Crystal, Symmetry, System, Functional, Remark, Result
GaAlCu2Te4, I-4, -, PBEsol, without LO-TO splitting, top zone-centre optical mode 301 cm-1
As2Te5, Fdd2, -, PBEsol, -, V/N 37.1 Å³/atom
Al2YLa5C2, I4/mmm, -, SCAN+rVV10, doubtful: it includes the strain energy of another functional's geometry, enthalpy of formation -0.32 eV per atom
WTiSi2, Pmn2_1, -, TM, "doubtful: the average over energy may be far from the value at the Fermi level itself, and can even change the other way", electronic DOS in a window of about ±0.2 eV centered on the Fermi energy 0.469 states/eV per atom
β1-NdMg3, -, -, HSE06, -, computed E_g 0.00 eV
In2NaCsO2, Cm, -, r2SCAN, without LO-TO splitting, top zone-centre optical mode 417 cm-1
GaIr2Ta, I4/mmm, -, r2SCAN, -, electronic DOS in a window of about ±0.2 eV centered on the Fermi energy 0.194 states/eV per atom; Fermi-surface average of v_F 4.564 10⁵ m/s
GaAuLaSr, F-43m, at the lattice parameters of CaLaAuGa, PET-OMat-S (machine-learned potential), without LO-TO splitting, top zone-centre optical mode 143 cm-1